When a Cl atom (bonded to 2 Zr of the surface) of reacted GeCl4 (split into Cl3Ge (on O and Zr) and Cl (on Zr)) on pristine (1̄11) facet of m-ZrO₂ (surface concentration Γ = 0.75 nm⁻²) is calculated with PBEsol ΔSCF on r2SCAN+rVV10 geometries (remark: its lab check passed, but had no case like this; other products may be lower), the Cl 2p3/2 core ionization energy (relative to the vacuum level of the surface with no adsorbate, calibrated using one experimental peak) is 203.36 eV. We ran r2SCAN+rVV10 on the etch step O2(g) → O (on 1 Mo and 1 S) + O (on 3 Mo) (O2 breaking its O-O bond) on monolayer MoS2, with one top S in 16 missing (1.40 nm² cell) and found that its scissile O–O bond length in the transition-state geometry is 1.90 angstrom and its lower bound for the imaginary wavenumber at the transition state is 482 cm⁻¹. When a 4-atom Co cluster on the bare, p(2×2)-reconstructed Si(100) surface with buckled dimers (minimum-energy configuration found, non-reacted with the surface) is calculated with HSE06+D3(BJ)//r2SCAN+rVV10 (remark: the same calculation in r2SCAN+rVV10 missed its lab check; an atom lies within the surface; the intact adatom is only metastable; rests on an intact structure that is metastable against reacting with the surface; its magnetic state differs between methods; the flat form isn't level), the cluster binding energy per atom vs. separated adatoms on the surface (positive = bound) is 1.00 eV. When an O atom (bonded to 1 In and 3 Zn; 4.00 Å from the defect) at an O vacancy holding one H (charge -1; as H on metal; the missing O was bonded to 2 In and 2 Zn; nearest metals Zn at 1.9 Å, In at 1.9 Å, Zn at 2.4 Å, In at 2.6 Å and Zn at 3.0 Å) in amorphous In-Zn oxide (In:Zn = 1:2) is calculated with r²SCAN (remark: such values missed their lab check; a learned potential made the glass; it may ionize in a larger cell; metals trap two of the electrons, and in HSE06 such forms are almost never as stable as charge +1), the C_Q(¹⁷O) is -1.80 MHz and the quadrupole asymmetry parameter η is 0.26.